Calculated properties

crystal, symmetry, system, theory, remark, result
zinc-blende boron phosphide, F-43m, "interstitial C atom (C_i), defect charge +1, spin magnetic moment 1 μ_B", DFT-r2SCAN, -, smallest eigenvalue of the on-site force-constant matrix of C 6.2 eV/Å²; middle eigenvalue of the on-site force-constant matrix of C 35.0 eV/Å²; maximum principal value of the onsite force-constant tensor Φ_ii of the carbon atom 44.3 eV/Å²
a-Si3N4 with 4.3 NH2/nm² and 4.3 NH/nm², -, "inhibitor layer of octylphosphonic acid (bound by OctPO3H2 + NH2* → PC8H18O3* + NH3), slab cell with a surface area of 1.16 nm²", optB88-vdW//r²SCAN+rVV10, r2SCAN+rVV10 missed its lab check on layers' densities and losses; one patch of a glass that a learned potential made; the slab has a lower form, differential reaction energy per molecule between coverages of 0 and 0.9 nm⁻² -2.02 eV; differential reaction energy per molecule between coverages of 0.9 and 1.7 nm⁻² -2.67 eV; differential reaction energy per molecule between coverages of 1.7 and 2.6 nm⁻² -1.88 eV; differential reaction energy per molecule between coverages of 2.6 and 3.4 nm⁻² -1.35 eV; differential reaction energy per molecule between coverages of 3.4 and 4.3 nm⁻² -1.95 eV
isolated Cu adatom on Cu(111) with 0.25 ML Cl, -, -, DFT-PBEsol, the same calculation in r2SCAN+rVV10 missed its lab check on metal adatoms; the added element's arrangement is assumed, ΔE_ads from the free atom (negative = exothermic) -3.534 eV
the reaction CHCHC* → CHC* + CH* on Co/Si-terminated CoSi(100), -, -, RPBE//rev-vdW-DF2, -, activation energy (E_a) relative to the adsorbed reactant state 1.80 eV
clean (110) facet of W, -, "MoO2Cl2 adsorbed on a full inhibitor layer of dichlorodimethylsilane (bound by SiMe2Cl2 → SiC2H6* + 2 Cl*; 2.0 per nm²), slab cell with a surface area of 1.48 nm²", rev-vdW-DF2//r²SCAN+rVV10, "not checked against measurements; the inhibitors move aside, over an unknown barrier", E_ads of the molecule (negative = bound) -2.68 eV
gaseous Ta(NEt)F3, -, name: (ethylimido)trifluorotantalum, ωB97M-V//ωB97X-D3(BJ), -, N 2p contribution to the orbital from which the electron is removed in vertical ionisation 55 %; Ta 5d contribution to the orbital from which the electron is removed in vertical ionisation 18 %; H 1s contribution to the orbital from which the electron is removed in vertical ionisation 12 %; F 2p contribution to the orbital from which the electron is removed in vertical ionisation 7 %; C 2p contribution to the orbital from which the electron is removed in vertical ionisation 6 %; root-mean-square radius of the orbital emptied on vertical ionisation 1.6 Å
gas-phase dissociation GaH2Et → GaH2 + C2H5, -, -, ωB97M-V//ωB97X-D3(BJ), not checked against measurements, BDE(0 K) 2.99 eV
0°-aligned PtSe2-on-SnS2 heterobilayer with AbC-BcA stacking order, -, "stacking sequence read from the bottom up, capital letters denote anions, lattice-matched by strain", rev-vdW-DF2, not checked against measurements, change in electrostatic potential from the bottom vacuum to the top vacuum 83.4 mV; ω_shear (rigid layers) 18.4 1/cm; interlayer breathing frequency ω_LB in the rigid-layer model 31.3 1/cm
Hf(NMe2)4 adsorbed on bare monoclinic HfO2(001), -, molecularly adsorbed at 0.95 per nm², RPBE-D3//r²SCAN+rVV10, "not checked against measurements; partly dissociated, with a bond stretched by over 18%; the clean slab may have lower forms", adsorption energy (negative if bound) -4.27 eV
amorphous phosphosilicate with a 1:8 phosphorus-to-silicon atom ratio (represented by Si32P4O74), -, "reaction P-O + HCl → P-Cl + H-O of one molecule with one P-O bond, at one 1.58 Å bond picked for a low transition state, with the attacked P bonded to 4 O, and the leaving O to 1 P and 1 Si at an angle of 137° to the bond, at the transition state", r²SCAN+rVV10, the glass is a bond-switching model; other bonds change too; the highest of 2 saddles, imaginary vibrational frequency with the remaining glass atoms frozen 127 1/cm; leaving-group distance d(P–O_lg) at the attacked P 2.22 Å; interatomic distance from the attacked P center to the Cl of the reacting molecule 2.02 Å; interatomic distance between the reacting molecule's Cl and the migrating H 3.57 Å; r(leaving O···transferred H) 1.66 Å
β-gallium oxide, -, "complex of an O self-interstitial and an O self-interstitial (O_i–O_i), charge +1, spin 1/2, about C1 symmetry, nucleus: Ga with 6 O at 1.91 to 2.04 Å, 2.02 Å from the atom with the most spin", DD-PBE0 on HSE06 geometries, this charge is never the stable one, ⁶⁹Ga nuclear quadrupole coupling eQV_zz/h 13.6 MHz; N↑ − N↓ in the atom's Voronoi cell -0.001 electrons
gas-phase dissociation Hf(OEt) → Hf + OEt, -, -, r²SCAN-D4//ωB97X-D3(BJ), not checked against measurements; an atom's spin-orbit lowering may be too small; a structure keeps a stray imaginary mode, BDE(0 K) 5.10 eV
an adlayer of NO on Mo(110), -, 1.12 nm² cell, RPBE//rev-vdW-DF2, at best metastable in rev-vdW-DF2; lies above a mixture of thinner and denser layers in rev-vdW-DF2, "average binding energy per adsorbate at 15.2 per nm², with negative meaning bound -1.64 eV"
an O vacancy near the interface of amorphous HfO2 on amorphous In3GaZn2O8, -, "3.9 Å into the amorphous In3GaZn2O8 from interface 2, at a site bonded to 4 In", HISS, one site in one model; one charge is only metastable; the glass itself may hold the carrier; the defect moves or rebonds away from this site; not converged with the cell's size; a lower structure may be missing; the same calculation in HSE06 missed its lab check, +2/0 trap level above the valence band edge of amorphous In3GaZn2O8 3.60 eV
gaseous CF3CH2, -, "name: 2,2,2-trifluoroethyl radical", binary-encounter-Bethe (BEB) theory on Hartree-Fock orbitals with an ωB97M-V threshold, not checked against measurements, E(σ_max) for electron-impact ionization 111 eV
In-Ga-O in the amorphous phase (In:Ga at. ratio 1:5), -, "O atom (bonded to 3 Ga; 3.00 Å from the defect) at an O vacancy holding one H (charge +1; as H on metal; the missing O was bonded to 1 In and 2 Ga; nearest metals Ga at 1.8 Å, In at 2.2 Å, Ga at 2.3 Å, Ga at 3.4 Å and Ga at 3.7 Å)", DFT-r2SCAN, "not checked against measurements; a learned potential made the glass; without the cell's charged background, about 0.2 eV higher per unit of positive charge; with the core hole its sign may differ", initial-state O 1s core-level shift (CLS) from the mean O binding energy in the defect-free film -0.10 eV; defect-induced initial-state shift in the O 1s binding energy of the same atom 0.15 eV
a-In–Ga–Zn–O with cation ratio In:Ga:Zn = 3:2:1, -, "Ga atom (bonded to 4 O; 2.63 Å from the defect) at interstitial H (charge +1; as a hydroxyl; nearest metals In at 2.4 Å, In at 2.6 Å, Ga at 2.6 Å, Ga at 2.6 Å and Zn at 2.7 Å)", HSE06 on r²SCAN geometries, such values missed their lab check; a learned potential made the glass, ⁷¹Ga C_Q -17.0 MHz
"InGaZnO4 (amorphous, low density, 5.24 g/cm³)", -, "Zn atom (bonded to 4 O at 1.92 to 2.03 Å), quenched structure 3, no defects", LAK on r²SCAN geometries, "such values missed their lab check; a learned potential made the glass; the sign means little, as η is near 1", electric quadrupole interaction constant C_Q(⁶⁷Zn) 22.1 MHz
clean Ta(110) single-crystal surface, -, "ordered monolayer of the carboxylic acid C9H18O2 (R-COOH → RCOO* + ½ H2, R = octyl), packing density 5.21 molecules/nm², 2 per supercell", rev-vdW-DF2, "not checked against measurements; a carboxylate has bent over, and binds through its carbon too", "energy of reaction per attached molecule starting from the unfunctionalised substrate and the gas (negative if downhill) -3.47 eV; areal reaction energy ΔE/A (uncoated surface and gas as reference, ΔE < 0 favorable) -18.1 eV/nm²"
HCN* → CN* + H* on the Si-terminated (10-11) surface of hexagonal MoSi2, -, -, rev-vdW-DF2, not checked against measurements; the surface itself rearranges, reaction energy for separately adsorbed reactants and products 0.34 eV
"interstitial H near the Si0.75Ge0.25/Si(001) heterointerface, Si0.75Ge0.25 coherent with the Si substrate", -, "depth 6.8 Å in Si (interface 1), bonded to 2 Si in charge state +1 and to 1 Si in charge state -1", HISS, one site in one model; the same calculation in HSE06 missed its lab check, thermodynamic charge-state transition energy (+1/-1) from the valence band top of Si0.75Ge0.25 0.77 eV
a C vacancy in a stack of monoclinic HfO2(001) between Ti3AlC(001) electrodes, -, "2.0 Å inside the electrode from interface 1, at a site bonded to 6 Ti, 7.5×10¹³ per cm²", DFT-HSE06, one site in one model; run without spin; only its sign was checked against measurements, electron barrier shift (positive for an increase in effective work function) 0.02 eV
gas-phase dissociation Ga(acac)3 → Ga(acac)2 + acac, -, acac: acetylacetonato, ωB97M-V//ωB97X-D3(BJ), not checked against measurements, BDE(0 K) 4.26 eV
HF-promoted aqueous Si–Cl hydrolysis in SiH2(SiH3)–Cl (a model cluster for Si after halogen etching), -, "3 extra explicit H2O, [etchant] = 1 M, direct, adduct-free alternative to the lowest pathway found", ωB97M-V/SMD//B3LYP-D4, this method missed its lab check, Gibbs free energy barrier at 25 °C (largest rise from the reactants or any preceding minimum) 47.4 kJ/mol